Simulation summary

Compound; Space group; Method; Result
NpInCsCl6; P312, trigonal; r2SCAN+rVV10; "effective density of valence states at 300 K 8.1e+19 per cm³; distance to the next valence band of its spin 0.46 eV; distance to the valence top of the other spin 0.21 eV"
KSrCrCl6; P-31c; r2SCAN+U+rVV10; "effective density of valence states at 300 K 8.2e+20 per cm³; distance to the next valence band of its spin 0.00 eV; distance to the valence top of the other spin 0.19 eV"
Zr2EuPbO6; Imm2, orthorhombic; DFT-r2SCAN; "effective density of valence states at 300 K 2.5e+21 per cm³; distance to the next valence band of its spin 0.00 eV"
V12Sr16O39; P1, triclinic; r2SCAN+U; "effective density of valence states at 300 K 2.9e+20 per cm³; distance to the next valence band of its spin 0.00 eV; distance to the valence top of the other spin 0.03 eV"
KTl2F8; C2/m; DFT-r2SCAN; "effective density of valence states at 300 K 2.5e+20 per cm³; distance to the next valence band of its spin 0.05 eV; distance to the valence top of the other spin 0.04 eV"
U3Rb2Se8; C2/m, monoclinic; r2SCAN+rVV10; "effective density of valence states at 300 K 1.3e+20 per cm³; distance to the next valence band of its spin 0.46 eV; distance to the valence top of the other spin 0.77 eV"
NpNaCsBr6; P-31c, trigonal; r2SCAN+rVV10; "effective density of valence states at 300 K 1.6e+21 per cm³; distance to the next valence band of its spin 0.00 eV; distance to the valence top of the other spin 0.62 eV"
BaBe2MnCl8; R-3; r2SCAN+U; "effective density of valence states at 300 K 2.8e+20 per cm³; distance to the next valence band of its spin 0.00 eV; distance to the valence top of the other spin 0.46 eV"